DFT results

[PBEsol+SOC] orthorhombic RuTh in Cmcm, orthorhombic: ħΩ_p = 3.7 eV, ⟨v_F²⟩^(1/2) = 0.42 ×10⁶ m/s, Fermi-level density of states g(EF) summed over spin = 0.64 per eV per atom, Eliashberg coupling constant λ = 0.37, electron-phonon coupling parameter for transport = 0.39, phonon energy at 50% of the integrated transport EPC strength λtr = 12 meV